DFT results

compound & symmetry & functional & remark & E_f [eV per atom] \\
\hline
magnesium zinc aluminum oxide (MgZnAl4O8) & F-43m & PBE+D3 & doubtful: it includes the strain energy of another functional's geometry & -2.9 \\
tantalum vanadium nitride (TaVN2) & P4/mmm & revTPSS & doubtful & -1.0 \\
Sr3VO4F & I4/mcm & PBE+U & - & -3.1 \\
SnSi2 & Fm-3m & PW91 & - & 0.8 \\
Al3P2As & Pmm2 & DFT (PBEsol) & doubtful: it includes the strain energy of another functional's geometry & -0.5 \\
Zr3SiO8 & Pmmm & r2SCAN meta-GGA & - & -3.1 \\
ZrSiGe2 & R3m & PBEsol+SOC & doubtful: it includes the strain energy of another functional's geometry & 0.3 \\
Be-V-Mn compound Be15V6Mn8 & Fm-3m & DFT (PBE) & - & -0.1 \\